At the HISS+SOC level, cubic CsHg (Pm-3m) (remark: doubtful) shows an energy relative to the P-1 structure of 79.61 meV/atom. According to SOGGA11, orthorhombic MnZnF4 (Pnc2) (remark: not the ground state; doubtful: it includes the strain energy of another functional's geometry) has an energy relative to the P-1 structure of -1.07 meV/atom. At the PET-OMat-S (machine-learned potential) level, orthorhombic BaIn (Cmcm) (remark: doubtful: it relaxed to a cell whose proportions differ from the given one's by over 8%) shows an energy relative to the P-1 structure of 15.85 meV/atom.